Calculated properties

Compound	Symmetry	Case	Method	Remark	Result
Cu-Au-In compound CuAuIn4	I422, no. 97	-	HSE06	-	calculated electronic band gap 0.00 eV
niobium iron boride NbFeB4	P6/mmm, no. 191	Ru-for-Fe substitution, on 1 of 4 sublattice sites	PBEsol	-	length of lattice vector a 3.092 Å; cell parameter along the c axis 5.973 Å; ⟨dNN⟩ (dopant site, 12-fold coordination) 2.270 Å; relative variation of the volume per atom 3.393 %
GaB4As2P2Sb	P1, no. 1	-	PET-OMAD-S (machine-learned potential)	-	E_form -0.07 eV/atom
In-Sn compound In8Sn3	C2/m, no. 12	(110) surface plane, 13.0 Å thick film	HSE06	-	workfunction 3.93 eV
PtNiAl3	P3m1	neutral Al vacancy (site 1 of 9), 45-atom cell	SCAN+rVV10	-	average DOS within approximately ±0.4 eV of the Fermi level 0.269 states/eV per atom
Zr-Ta-Mo compound ZrTa5Mo6	Immm, no. 71	-	r2SCAN+D3(BJ)+SOC	-	average DOS within approximately ±0.4 eV of the Fermi level 0.891 states/eV per atom
Ta-Nb compound Ta10Nb	-	film with its surfaces parallel to the (001) planes, thickness ≈ 7 Å, indexed as {510} in the underlying cubic cell, W substituted for the outermost Ta	vdW-DF3-opt1	-	average DOS within approximately ±0.2 eV of the Fermi level 0.992 states/eV per atom
copper diphosphide (CuP2)	P21/c, no. 14	neutral Cu-on-P antisite (5-fold site), 24-site supercell, μ_Cu at the Cu-rich limit	PET-OMAD-S (machine-learned potential)	-	E_form 1.58 eV
cadmium mercury zinc selenide CdHg2Zn2Se5	Imm2, no. 44	(010) surface plane, 6.3 Å thick film	LDA	-	surface formation energy 0.43 J m-2
strontium magnesium zinc fluoride SrMgZn2F8	Cmmm, no. 65	(010) surface plane, 10.6 Å thick film	HSE06	-	EA 2.43 eV
arsenic triselenide (As2Se3)	-	Si-for-As substitution (6-fold site) in a sheet, 6.25% Si substitution	r²SCAN	doubtful	total spin moment per cell 0.487 μB; largest local magnetic moment (spin contribution) 0.025 μB
magnesium orthovanadate (Mg3V2O8)	R-3m, no. 166	(0001) surface plane, 13.7 Å thick film	MS2	-	IP 6.94 eV
chromium monogermanide (CrGe)	-	film with its surfaces parallel to the (10-10) planes, ≈12-Å-thick layer	HSE06	-	workfunction 4.48 eV
Zr3W3Al2C4	P-3m1	Mn substituting for W (6-fold site), 1 in 12	r²SCAN	doubtful	substitution energy 0.61 eV
PtPd3In4	R-3m	neutral Pd vacancy (8-fold site), 32-atom cell, from the pure elements	PET-MAD-S 1.6 (machine-learned potential)	-	E_form 0.82 eV
copper zinc bromide Cu2ZnBr4	I-42m, no. 121	(101) surface plane, 5.0 Å thick film	LDA	-	EA 3.25 eV
SnSiGe2	P-4m2, no. 115	Pb-for-Si substitution (site 2 of 2), on 1 of 6 sublattice sites	r2SCAN+SOC	doubtful: it includes the strain energy of another functional's geometry	substitution energy 0.44 eV
Zr-Mn-Zn-Cu compound ZrMnZn2Cu2	Imm2, no. 44	-	PBEsol	-	magnetization M 0.48 μ_B/atom
Sr8Ca	I4/mmm	-	r²SCAN	-	cell volume per atom 55.1 Å³ per atom
Mg-Hf-Zr-Ag compound MgHfZrAg	P4mm, no. 99	(110) surface plane, 11.1 Å thick film	LDA	doubtful: it includes the strain energy of another functional's geometry	surface formation energy 1.73 J m-2
Y2Sc2GaN5	R3m	Pb substituting for Sc (site 2 of 2), 1 in 6	r²SCAN	-	calculated largest eigenvalue gap in the neighborhood of the Fermi level 0.662 eV; calculated HOMO-LUMO gap 0.180 eV
Al2Ga2AsSb3	C2, no. 5	-	r²SCAN	-	length of lattice vector a 13.47 Å; b lattice parameter 6.041 Å; cell parameter along the c axis 6.041 Å
Mg3Cd3Zn2Se8	P-4	Hg substituting for Cd (site 2 of 2), 1 in 6	optB88-vdW	-	calculated largest eigenvalue gap in the neighborhood of the Fermi level 1.225 eV; calculated HOMO-LUMO gap 1.225 eV
TiVO4	P21/m	(010) surface, 5.5 Å film	HSE06	-	magnetization M 0.17 μ_B/atom
Pd2Ba2SeS3	Pm, no. 6	-	PET-OMat-S+D3(BJ) (machine-learned potential)	-	bulk modulus B 45 GPa
InGaB2As4	P1	-	HSE06	-	calculated direct band gap 0.819 eV
molybdenum cobalt silicide MoCoSi	F-43m, no. 216	(110) surface plane, 5.8 Å thick film	PBEsol	-	mean nearest-neighbor separation 2.306 Å; film thickness measured between the outermost atomic centers 4.018 Å; shortest interatomic distance d_min 2.236 Å
lanthanum manganese aluminum sulfide La3MnAlS7	P63, no. 173	Y-for-La substitution, on 1 of 6 sublattice sites	PBEsol	not the ground state	substitution energy 0.39 eV
famatinite Cu3SbS4	-	Mn-for-Sb substitution, on 1 of 4 sublattice sites	r²SCAN	-	length of lattice vector a 5.337 Å; cell parameter along the c axis 10.65 Å; ⟨dNN⟩ (dopant site, 4-fold coordination) 2.299 Å; relative variation of the volume per atom -2.054 %
Rh-Ni-Zn compound RhNiZn2	Fm-3m, no. 225	-	PET-OMat-S (machine-learned potential)	-	cell volume per atom 13.0 Å³ per atom
Ba2CuN2	I4/mmm	(100) surface, 6.0 Å film	HSE12s	doubtful: it includes the strain energy of another functional's geometry	surface formation energy 0.88 J m-2
Fe-Co compound FeCo2	P-3m1, no. 164	Ru-for-Fe substitution, on 1 of 12 sublattice sites	HSE06	-	largest local magnetic moment (spin contribution) 3.345 μB